Calculated properties

With LDA on r2SCAN+rVV10 geometries, we obtain for a free-standing (001) film of 6 cation layers cut from polar orthorhombic (Pca21) Hf0.5Zr0.5O2 (polar axis c, Hf and Zr in alternate planes, 1×2 cell, with 2 × (OH⁻ added on the positive face and H⁺ added on the negative face), doped with 1 Ta for Hf and 1 N for O per 53 Å² cell, dopants in the outermost cation layer at the polarization's negative face) (remark: the same calculation in r2SCAN+rVV10 missed its lab check) a segregation energy from the film's middle (negative if favorable) of -0.946 eV per Ta.